First-principles data

- α-cristobalite SiO2(101) with 4.9 single silanols per nm², reaction O-H* + Al(OMe)3 → O-Al(OMe)2* + MeOH (first ligand exchange), 1.63 nm² cell: transition-state theory on r²SCAN+rVV10 (remark: this method missed its lab check on barriers; the products lie above the transition state) common logarithm of the rate coefficient in s⁻¹ for reaction from the adsorbed state at T = 100 °C 9.9, common logarithm of the rate coefficient in s⁻¹ for reaction from the adsorbed state at T = 200 °C 10.2, common logarithm of the rate coefficient in s⁻¹ for reaction from the adsorbed state at T = 300 °C 10.4, common logarithm of the rate coefficient in s⁻¹ for reaction from the adsorbed state at T = 400 °C 10.5